Calculations on Rb4Zr3Se14 [C2/c] with r2SCAN+rVV10 yield a density of 4.45 g/cm³, an energy above competing phases of 15 meV/atom and a cohesive energy of 4.00 eV/atom.

With DFT-r2SCAN, we obtain for ordered Sc₀.₅Al₀.₅N [R-3m, #166] a density of 3.65 g/cm³, an energy above competing phases of 525 meV/atom and a states at Fermi level of 0.26 per eV per atom.

With DFT-r2SCAN, we obtain for SnPd₃Po [P-6m2, #187] a density of 10.69 g/cm³, an energy above competing phases of 115 meV/atom, a cohesive energy of 3.86 eV/atom and a states at Fermi level of 0.48 per eV per atom.

With DFT-r2SCAN, we obtain for CaSrNF [R3m, #160] a hydrostatic piezoelectric coefficient of 4.1 pC/N, a least principal strain coefficient in a field along the polar axis of -1.2 pC/N, a largest piezoelectric shear coefficient of 22.9 pC/N and a largest coupling of a shear thickness vibration of 6.8 %.

Calculations on AlZrPt₂ [P6₃/mmc, #194] with anisotropic Eliashberg theory in PBEsol yield a superconducting temperature by anisotropic Eliashberg theory of 0.3 K.

Calculations on PbPoO₃ [R3m, #160] with DFT-r2SCAN yield a volume of 18.5 Å³/atom.

With DFT-r2SCAN, we obtain for Mg6PdPt [P4/mmm] a density of 5.26 g/cm³, an energy above competing phases of 73 meV/atom, a cohesive energy of 2.95 eV/atom and a states at Fermi level of 0.32 per eV per atom.

With DFT-r2SCAN, we obtain for D022 titanium trialuminide a root-mean-square Fermi velocity of 5.45 10⁵ m/s and a ratio of the highest to the lowest plasma frequency of 1.10.

Calculations on cubic perovskite thallium manganese chloride [Pm-3m, #221] with r2SCAN+rVV10, averaged at 300 K yield a mean hole mass of 2.56 mₑ.

Calculations on Zr₂SiSb₃ [P-4m2, #115] with DFT-r2SCAN yield a phonon-limited resistivity at 300 K of 29.8 μΩ cm.

With DFT-PBE, we obtain for Fe3Ge [Fm-3m] a lowest plasma frequency of any direction of 4.43 eV, a highest plasma frequency of any direction of 4.43 eV, a root-mean-square Fermi velocity of 3.08 10⁵ m/s, a resistivity times mean free path of 8.7 10⁻¹⁶ Ω m², a resistivity times mean free path, along the best axis of 8.7 10⁻¹⁶ Ω m² and a resistivity times mean free path, along the worst axis of 8.7 10⁻¹⁶ Ω m².

With DFT-r2SCAN, we obtain for aluminum monoxycarbide [Pmc2₁, #26] a density of 3.07 g/cm³, an energy above competing phases of 74 meV/atom and a cohesive energy of 5.84 eV/atom. Experiment gives Al2CO (wurtzite, P63mc) a density of 3.09 g/cm³ (X-ray density).

Calculations on Ir₆MoLi [P-6m2, #187] with time-dependent r2SCAN yield a main peak of electron energy loss by TDDFT of 30.2 eV.

Calculations on Li3ZrB4H [P-6m2] with DFT-r2SCAN yield a net moment of 0.00 μB/atom.

Calculations on Pt₃TlO₄ [Fm-3m, #225] with DFT-r2SCAN yield a static permittivity of 21.1.

Calculations on TiCu₄Te₄ [P-43m, #215] with DFT-r2SCAN yield a net moment of 0.00 μB/atom.